DFT results

* amorphous indium gallium oxide with an atomic In:Ga ratio of 3:1, O atom (neighbours In at 2.12 Å (which has 5 O), In at 2.15 Å (6 O), In at 2.31 Å (5 O), In at 2.33 Å (5 O); 2.76 Å from the defect) at an O vacancy holding one H (charge +1; as H on metal; the missing O was bonded to 3 In and 1 Ga; nearest metals In at 2.0 Å, In at 2.2 Å, In at 2.3 Å, Ga at 2.9 Å and In at 3.7 Å): HSE06 on r2SCAN geometries (remark: such values missed their lab check; a learned potential made the glass) quadrupole coupling C_Q of ¹⁷O 2.81 MHz, field-gradient asymmetry η 0.58
* nitrogen on the oxygen site with added fluorine near the interface of a-Al2O3 on a-InGaZnO4, 0.2 Å from interface 1 on the amorphous InGaZnO4 side: HISS (remark: one site in one model; a metastable level in HSE06; the glass itself may hold the carrier; includes a wider rearrangement of the stack; its depth differs with its charge; the same calculation in HSE06 missed its lab check) transition level above valence band of amorphous InGaZnO4 (+3/+2) 2.70 eV